Calculated properties

[OFR2] Ta3Cr5 (Cmmm), +3% uniaxial strain along [010], other dimensions held: density of states within about 0.2 eV of the Fermi level = 0.726 states/eV per atom, energy relative to the unstrained cell = 12.33 meV/atom, uniaxial stress, positive in tension = 9.476 GPa
[GGA-PBEsol] RhNi₆Ag (P4/mmm): formation energy = 0.12 eV/atom
[GGA-PBEsol] RbBrF6 (R-3m): elastic constant C33 = 25.39 GPa, elastic constant C44 = 2.56 GPa, Poisson's ratio (Hill average) = 0.349, longitudinal speed of sound in a polycrystal = 2.379 km/s, transverse speed of sound in a polycrystal = 1.146 km/s, elastic Debye temperature = 148.3 K
[GGA-PBEsol] MgZnCu₂N (P4/mmm): reflectance at 589 nm = 53.90 %, refractive index at 589 nm = 2.221, extinction coefficient at 589 nm = 2.983, refractive index at 193 nm = 1.082, extinction coefficient at 193 nm = 1.635